First-principles data

RbSmO2 (R-3m)
functional: HSE06
remark: 4f levels left out
theoretical band gap: 4.93 eV

ZnTi₆N₄ (Cmcm), N interstitial (Nᵢ)
functional: r2SCAN
binding energy of one added N atom: 1.00 eV
volume that one added N atom takes up: 8.7 Å³
change of the cell's net moment with one N atom added: 0.00 μB

α-Dy₂S₃
functional: the study of doping limits (r2SCAN, against HSE06's band edges)
n-type doping limit below the conduction-band bottom: -1.49 eV
p-type doping limit above the valence-band top: 0.10 eV
higher doping limit: 0.10 eV

AgMg₂GaS₄ (Pmn2₁), (110) facet
functional: r2SCAN
ionization potential: 6.08 eV

Mg₁₅HgB₁₄₄N₁₆ (R3m)
functional: r2SCAN
net moment: 0.00 μB per atom

Sr₄Ta₂O₉ (P3̄c1)
functional: HSE06
energy of formation: -3.06 eV per atom

CaCu5-type LaNi5 (P6/mmm), (11-20) surface
functional: r2SCAN
surface energy: 1.90 J/m²

ordered InAs₀.₁₂₅P₀.₈₇₅ (F4̄3m)
functional: HSE06
theoretical band gap: 1.21 eV

AgHg2AlSe4 (I-42m)
functional: r2SCAN+rVV10
density: 6.66 g/cm³
energy above competing phases: 17 meV/atom
cohesive energy: 2.85 eV/atom

TiZnAl₂ (P4/mmm)
functional: r2SCAN+rVV10
theoretical band gap: 0.00 eV

Sc3GaC3 (Pmma)
functional: r2SCAN+rVV10
shear modulus: 66 GPa
Young's modulus: 163 GPa

Ge2BSb (I-42d), (103) surface
functional: r2SCAN
surface energy: 1.00 J/m²

Ho3CrO6 (R-3)
functional: r2SCAN+U
bulk modulus: 169 GPa

BaPt₄As₆ (C2/c), interstitial H atom (Hᵢ)
functional: r2SCAN, against HSE06's band edges
defect's donor level, below the conduction-band bottom: 0.03 eV
defect's deepest level, from the nearer band edge: 0.03 eV
formation energy of interstitial H⁺ at the valence-band top: 1.11 eV

MnFe₂Sn₃ (Cmmm)
functional: r2SCAN
net moment: 1.27 μB per atom

LiBeP (P4/nmm)
functional: HSE06
theoretical least direct gap: 2.23 eV

Nb₆InBi (Pm3̄), (201) facet
functional: r2SCAN
work function: 4.01 eV

Rh3SbTe (Cmcm)
functional: r2SCAN+rVV10
density: 10.49 g/cm³
energy above competing phases: 13 meV/atom
cohesive energy: 4.93 eV/atom
states at Fermi level: 0.60 per eV per atom

Zn₆Ti₃₆CN₂₃ (Cm), non-spin-polarized
functional: r2SCAN
volume: 11.3 Å³ per atom

Hf₃P (P4₂/n)
functional: r2SCAN
density: 12.47 g/cm³
energy above competing phases: -38 meV/atom
cohesive energy: 6.48 eV/atom
states at Fermi level: 0.54 per eV per atom

full-Heusler Co₂CrAl, (110) facet
functional: the study of adsorption in BEEF-vdW (on RPBE's structures)
spread of the adsorption energy of H over BEEF-vdW's ensemble: 0.08 eV
spread of the adsorption energy of S over BEEF-vdW's ensemble: 0.18 eV
spread of the adsorption energy of H less that of S over BEEF-vdW's ensemble: 0.15 eV

CuBiSbAs (P4/mmm), (100) facet
functional: the study of adsorption in HSE06 (starting from r2SCAN's structures)
adsorption energy of H by HSE06: -0.03 eV

rhombohedral HoOF
functional: vdW-DF3-opt2
volume: 12.8 Å³ per atom

zincblende GaAs (F4̄3m)
functional: optB86b-vdW
density: 5.18 g/cm³
energy above competing phases: -329 meV/atom
experimental value: density 5.32 g/cm³ (semi-insulating)